Simulation summary

monoclinic CrAl5 in C2/c was studied in MS-B86bl, where its density of states within about 0.4 eV of the Fermi energy equals 0.364 states/eV per atom.

A neutral La vacancy (V(La)) in tetragonal La2Au4GaSi3 in P-4m2 (30-atom supercell, referenced to the pure elements) was studied in r²SCAN, where its energy of formation equals 4.63 eV.

Within r²SCAN+D3(BJ), a Cl-for-Se substitution (Cl(Se)) (site 1 of 2) in monoclinic CuSe2Br in P21/c (1 of 16 replaced) is found to have a total magnetization of the cell of 1 Bohr magnetons and a largest single-site spin moment (m_max) of 0.239 Bohr magnetons.

The (010) surface of V3Mo in Cmcm (8.4 Å film) was studied in PET-OMAD-S (machine-learned potential), where its surface formation energy equals 2.65 J/m2.

Within r²SCAN+SOC, monoclinic Ba4Sr3Ca2 (010) in C2/m (film thickness 13.3 Å) (remark: doubtful: it includes the strain energy of another functional's geometry) is found to have a surface formation energy of 0.37 J/m2.

A neutral Nb interstitial in TaNb2MoS8 in Pmm2 (24-atom cell) was studied in optB88-vdW, where its density of states within about 0.4 eV of the Fermi energy equals 0.236 states/eV per atom.

A neutral N interstitial in Pt2Pd3Cu in P4/mmm (54-atom cell) was studied in GGA-PBEsol, where its density of states within about 0.4 eV of the Fermi energy equals 1.218 states/eV per atom.

Within r²SCAN+D3(BJ), orthorhombic Cs2SnBrI3 (100) in Immm (film thickness 5.8 Å) is found to have an E_vac − E_CBM of 2.76 eV.

A (11-20)-oriented film of palladium diselenide (PdSe2) (≈8 Å thick, Pd → Mo substitution at the outermost Pd sites) was studied in SOGGA, where its workfunction equals 5.12 eV.

orthorhombic CoNiGe (100) in Pmc21 (film thickness 9.4 Å) was studied in DFT-LDA, where its workfunction equals 4.92 eV.

tetragonal BaInAlTe4 in P4/nbm was studied in GGA-PBEsol, where its θD from elastic constants equals 155.3 K.

Pb substituting for In in CaInCl3 in Cmcm (1 in 6) was studied in r²SCAN+rVV10, where its total magnetization of the cell equals 1 Bohr magnetons and its largest single-site spin moment (m_max) equals 0.341 Bohr magnetons.